Simulation summary

Calculations on Y on Al's site next to Zn on Al's site in wurtzite AlN (P63mc) (charge +1, spin 1, about C1 symmetry, nucleus: N with 3 Al at 1.86 to 1.90 Å and 1 Zn at 1.93 Å, 2.95 Å from the atom with the most spin) with r2SCAN on HSE06 geometries yield a quadrupole coupling eQVzz/h of ¹⁴N of 1.86 MHz and a net spin on the atom (in its Voronoi cell) of 0.208 electrons.